Formula & System & Method & Remark & IAO-derived net atomic charge q(Si) in the ground state [e] \\
\hline
nitrided SiO2 on the (0001) and (000-1) faces of 4H-SiC & Si atom (bonded to 2 O at 1.65 to 1.69 Å, 1 N at 1.76 Å and 1 C at 1.90 Å; 1.9 Å from the defect's centre; 2.1 Å into the amorphous SiO2 from the interface at the Si face (0001) of 4H-SiC) at an O vacancy (charge +1; spin moment 1 μB; 2.0 Å into the amorphous SiO2 from the interface at the Si face (0001) of 4H-SiC) in a stack & HSE06 & one small model of the interface; atoms move off their sites; the carrier is trapped on other atoms nearby & 1.56 \\